r2SCAN meta-GGA predicts that rhombohedral CaLa2ZrO6 [R-3] has a theoretical min. direct gap of 4.798 eV.
HISS gives IrPTe [P213] a theoretical min. direct gap of 2.671 eV and an orientationally averaged effective hole mass (harmonic average) of 0.307 m_0.
DFT (PBEsol) predicts that tetragonal InGa4P2As3 (100) [I-4m2] (4.0-Å-thick slab) has a theoretical min. direct gap of 1.392 eV.
HISS gives trigonal In2Ga2P3As (11-20) [P3m1] (6.0-Å-thick slab) a theoretical min. direct gap of 1.923 eV.
HSEsol gives monoclinic BeZnS2 (11-20) [Cm] (7.2-Å-thick slab) a theoretical min. direct gap of 4.350 eV.
HSE06 hybrid DFT gives triclinic FrSnTe3 [P-1] a theoretical min. direct gap of 1.661 eV and an orientationally averaged effective hole mass (harmonic average) of 1.039 m_0.
HSEsol+SOC gives the (11-20) surface of Rb2LiIrH6 [P-3m1] (5.9 Å film) a theoretical min. direct gap of 3.173 eV.
HSE06 hybrid DFT predicts that the (100) surface of Sr3SiCl2 [Immm] (12.2 Å film) has a theoretical min. direct gap of 0.577 eV.
N12-SX gives triclinic ordered ReS1.5Se0.5 [P-1] a theoretical min. direct gap of 1.683 eV and an orientationally averaged effective hole mass (harmonic average) of 1.279 m_0.
DFT-LDA gives tetragonal Ca3SnSe4 (110) [P4/mmm] (14.7-Å-thick slab) a theoretical min. direct gap of 0.709 eV.
HSE06 hybrid DFT predicts that tetragonal NaTlO2 (101) [I41/amd] (8.5-Å-thick slab) has a theoretical min. direct gap of 2.527 eV.
HSE12+SOC predicts that Ca2CdSb2 [Cmc21] has a theoretical min. direct gap of 1.240 eV.